compound & space group & system & theory & isotopically pure mean κL at 300 K (HSE06, BTE) [W/m-K] & four-phonon scattering fraction for heat-carrying phonons at 300 K (BTE, HSE06) [%] & Λ50 at 300 K (phonon BTE, HSE06) [nm] \\
\hline
Cu2Ta4O11 & C2/c & temperature: 300 & HSE06 & 2.56 & 15.0 & 6.8 \\